cubic CoAuP [F-43m]
functional: PBEsol
elastic stiffness coefficient c12: 128.7 GPa
elastic stiffness coefficient c44: 25.51 GPa
maximum site-projected spin moment: 1.051 μB
polycrystalline Poisson's ratio ν (Hill average): 0.403
polycrystalline longitudinal elastic wave velocity vl: 4.331 km s⁻¹
transverse acoustic velocity vT in polycrystalline form: 1.745 km s⁻¹